First-principles data

r²SCAN+rVV10 shifted to the HSE06 gap gives NpBi2Tl3Te6 (C2/m) a calculated optical absorption onset relative to Eg of 0.40 eV, a direct absorption edge (α = 10 μm⁻¹) of 1.80 eV, a direct absorption coefficient at 589 nm of 31 per μm and an ideal solar conversion efficiency of a 0.5 micron thick PV cell without phonon-assisted absorption of 21.5 %.